Calculated properties

HSE06 on r2SCAN geometries run on amorphous indium zinc oxide with an atomic In:Zn ratio of 2:1, In atom (bonded to 6 O; 3.60 Å from the defect) at interstitial H (charge -1; as H on metal; nearest metals In at 1.8 Å, In at 1.9 Å, Zn at 2.9 Å, In at 3.0 Å and In at 3.2 Å) (remark: such values missed their lab check, which had only other elements; a learned potential made the glass; usually not the lowest form at this charge) finished: quadrupole coupling C_Q of ¹¹⁵In = 115 MHz
r2SCAN with HSE06 band edges run on ordered Hf₀.₅Zr₀.₅O₂ (P2₁, monoclinic), Pd-for-Zr substitution, ordered alloy, under the most favorable growth conditions for the defect, Δμ_Pd = -0.08 eV and Δμ_Zr = -9.04 eV relative to the elemental phases (remark: not checked against measurements) finished: formation energy with Fermi level at valence band top (charge +3) = -0.15 eV, formation energy with Fermi level at valence band top (charge +2) = 0.33 eV, formation energy with Fermi level at valence band top (charge +1) = 1.19 eV, formation energy with Fermi level at valence band top (charge 0) = 2.05 eV, formation energy with Fermi level at valence band top (charge -1) = 4.16 eV, formation energy with Fermi level at valence band top (charge -2) = 6.99 eV
PBEsol ΔSCF on r2SCAN+rVV10 geometries run on bare Ge(100) slab with p(2×2) dimer buckling, C atom (bonded to 3 C) of intact adsorbed Ru(EtCp)2, adsorbed at an areal density of 0.78/nm² (remark: its lab check passed, but had no case like this; partly dissociated, with a bond stretched by over 18%; less sure, as electrons probably drifted into a level that the hole pulls down) finished: core-level C 1s binding energy (from the vacuum level of the adsorbate-free surface, calibrated to one measured line) = 289.36 eV
r2SCAN+rVV10 run on bare Ru(0001), band of the rock of CH3 bonded to C (mixed with the antisymmetric N-C stretch of CH bonded to two C and N; the highest in wavenumber of 5 such; 2 modes per cell) at the reacting site after the step SiH3(NiPr2) → SiH3* + NiPr2*, 1.0 nm² cell (remark: such values missed their lab check in r2SCAN+rVV10; the product may have lower forms) finished: harmonic wavenumber (intensity-weighted mean) = 1172 cm-1
binary-encounter-Bethe (BEB) theory on G0W0 levels//ωB97X-D3(BJ) run on gaseous ZrCl2(OMe), name: dichloro(methoxo)zirconium (remark: not checked against measurements) finished: peak total electron-impact ionization cross section = 16.4 Å², electron energy at the peak of the ionization cross section = 72 eV
TASK on r2SCAN+rVV10 geometries run on HfS₂ (P-3m1) with Ta replacing 2.08% of the Hf atoms, i.e. 3.1×10²⁰ Ta atoms per cm³, layered bulk, neutral dopants in a periodic supercell, undoped r2SCAN+rVV10 lattice parameters, without SOC (remark: not checked against measurements) finished: calculated mean energy of the majority-spin Ta d level in the gap (above the valence band edge) = 1.47 eV, calculated bottom of the majority-spin Ta d level in the gap (above the valence band edge) = 1.38 eV, calculated top of the majority-spin Ta d level in the gap (above the valence band edge) = 1.53 eV, filling of the majority-spin Ta d level in the gap = 100 %, share on Ta of the majority-spin Ta d level in the gap = 52 %
r2SCAN-D4//ωB97X-D3(BJ) run on gas-phase silylation reaction ReCl₅ + SiHCl₃ → Re(SiCl₃)Cl₄ + HCl (remark: not checked against measurements; strong spin-orbit coupling is left out; an atom bridges the metal and another atom in the product) finished: reaction enthalpy at 298 K = 57.3 kJ/mol
transition-state theory with Eckart tunneling on PBE0-D3(BJ)//ωB97X-D3(BJ) run on gas-phase abstraction Ru(CH2CHCH2)2(cod) + CH3 → Ru(cyclo[CH2CH2CHCHCH2CHCHCH])(CH2CHCH2)2 + CH4, cod: 1,5-cyclooctadiene (remark: not checked against measurements) finished: log10 of the rate constant in cm³ molecule⁻¹ s⁻¹ (100 °C, high-pressure limit) = -15.2, log10 of the rate constant in cm³ molecule⁻¹ s⁻¹ (200 °C, high-pressure limit) = -14.8, log10 of the rate constant in cm³ molecule⁻¹ s⁻¹ (300 °C, high-pressure limit) = -14.5, log10 of the rate constant in cm³ molecule⁻¹ s⁻¹ (400 °C, high-pressure limit) = -14.3